First-principles data

Within HSE06, Nb on Hf's site next to interstitial N in monoclinic HfO2 [P21/c] (charge +1, spin 1/2, about C1 symmetry, nucleus: O with 3 Hf at 2.05 to 2.08 Å and 1 O at 2.36 Å, 3.17 Å from the atom with the most spin) (remark: this charge is never the stable one) is found to have a p-orbital spin population in the atom's PAW sphere of 0.029 electrons.

A zinc–carbon defect pair (Zn_Al–C_O) in alpha-Al2O3 [#167] (charge -1, spin 1, about C1 symmetry, nucleus: O with 4 Al at 1.84 to 1.97 Å, 2.71 Å from the atom with the most spin) was studied in HSE06, where its p-orbital spin population in the atom's PAW sphere equals 0.028 electrons.

Ca on Al's site next to Sc on Al's site in wurtzite AlN [P63mc] (charge +1, spin 1, about Cs symmetry, nucleus: N with 3 Al at 1.90 to 1.94 Å and 1 Ca at 2.22 Å, with the most spin, mean of 2 alike) was studied in HSE06, where its p-orbital spin population in the atom's PAW sphere equals 0.494 electrons.

Co on Hf's site in HfZrO4 [Pc] (polar orthorhombic phase, Hf and Zr in alternate (001) planes, charge +1, spin 1, about C1 symmetry, nucleus: O with 1 Co at 1.88 Å, 1 Hf at 2.14 Å and 2 Zr at 2.15 to 2.30 Å, 1.88 Å from the atom with the most spin) was studied in HSE06 (remark: a lower, rearranged state exists; the ground state is unsure), where its p-orbital spin population in the atom's PAW sphere equals -0.061 electrons.